First-principles data

| Crystal | System | Theory | Remark | Result |
|---|---|---|---|---|
| interface between SiO2 and Si(001) in model 2 | Si dangling bond (backed by three Si, a centre of the Pb family) near the interface, 1.1 Å into the Si from interface 1, total charge 0, reaction: Si-H → bare Si + H in a nearby bond | HISS + transition-state theory with a kT/h prefactor | one path at one site in one model; the same calculation in HSE06 missed its lab check | log10 of the ZPE-corrected forward rate constant in s⁻¹ at 125 °C -23.5; log10 of the ZPE-corrected forward rate constant in s⁻¹ at 400 °C -8.4; common logarithm of the zero-point-corrected back-reaction rate in s⁻¹ at 125 °C 3.6; common logarithm of the zero-point-corrected back-reaction rate in s⁻¹ at 400 °C 7.6 |
| AlN(10-10) with one NH2 on each surface Al atom and one H on each surface N atom | surface N atom (bonded to 2 H, and to W of the adsorbate; 2.7 Å above the adsorbate-free surface's top heavy atom) beside reacted WF6 (split into F5H2NW (with NH2 from the slab, on N) and F (on Al)), at a coverage of 1.08/nm² | HSE06 ΔSCF on r²SCAN+rVV10 geometries | its lab check passed, but had no case like this; other products may be lower; less sure, as electrons probably drifted into a level that the hole pulls down | N 1s binding energy (referenced to the vacuum level of the adsorbate-free surface, calibrated to one measured line) 403.02 eV; N 1s BE shift from the substrate signal 2.08 eV |